Calculated properties

Task: estimate the PET-OMat-S (machine-learned potential) result for the (10-10) surface plane of tantalum(III) nitride (TaN) (space group No. 194) (7.5 Å slab).
Answer: surface energy 1.68 J/m2

Task: estimate the PBEsol result for the (0001) surface plane of β-trisilicon tetranitride (space group No. 176) (5.9 Å slab) (remark: doubtful: it includes the strain energy of another functional's geometry).
Answer: surface energy 2.77 J/m2
Measurements on Si3N4 (phase not stated) find a mean surface energy of 1.8 J/m² (clean powder).

Task: estimate the Stillinger-Weber (force field) result for the (100) surface plane of CdZn2S3 (space group No. 119) (7.9 Å slab).
Answer: surface energy 1.08 J/m2

Task: estimate the r²SCAN result for the (10-10) surface of wurtzite CdTe (space group P63mc) (4.0 Å film).
Answer: surface energy 0.22 J/m2

Q: What does PBE give for the (11-20) surface plane of ordered In0.5Ga0.5As (space group No. 156) (8.4 Å slab)?
A: The surface energy is 0.37 J/m2.

Task: estimate the PBE result for the (111) surface plane of fluorite calcium difluoride (12.5 Å slab) (remark: doubtful: it includes the strain energy of another functional's geometry).
Answer: surface energy 0.32 J/m2
When it is measured, the surface energy is 0.45 J/m² ((111) face, 298 K).

Task: estimate the BLYP result for the (001) surface of β-FeB (space group Pnma) (6.0 Å film) (remark: doubtful: it includes the strain energy of another functional's geometry).
Answer: surface energy 1.96 J/m2

Task: estimate the r²SCAN result for the (001) surface of CaI2 (space group Pnnm) (9.1 Å film).
Answer: surface energy 0.27 J/m2

Q: What does PBE give for the (11-20) surface plane of α-germanium(II) telluride (16.9 Å slab)?
A: The surface energy is 0.25 J/m2.

Q: What does PBE give for the (10-10) surface plane of nickel monoaluminide (NiAl) (space group No. 166) (3.9 Å slab)?
A: The surface energy is 1.57 J/m2.

Q: What does PBEsol give for the (010) surface of HfZrO4 (space group Pc) (15.7 Å film)?
A: The surface energy is 1.51 J/m2.

Q: What does PBEsol give for the (010) surface of In2SbAs (space group Cm) (13.4 Å film)?
A: The surface energy is 0.48 J/m2.